We ran r2SCAN on Ti in an interstitial position in Si2CN4 [Aea2] and found that its net atomic charge of Ti from Bader analysis, defect charge state +3 is 1.87 e, its net atomic charge of Ti from Bader analysis, defect charge state +2 is 1.57 e, its net atomic charge of Ti from Bader analysis, defect charge state +1 is 1.65 e, its net atomic charge of Ti from Bader analysis, defect charge state 0 is 1.75 e, its net atomic charge of Ti from Bader analysis, defect charge state -1 is 1.70 e and its net atomic charge of Ti from Bader analysis, defect charge state -2 is 1.70 e.